Simulation summary

FeRhO$_2$(SO$_4$) (P2$_1$/m) by r²SCAN+U+rVV10 (remark: the magnetic order is undecided) -> total magnetic moment per atom 0.17 μB per atom
Sr$_3$ZrSe$_5$ (C2/m) by r2SCAN -> calculated direct band gap 2.19 eV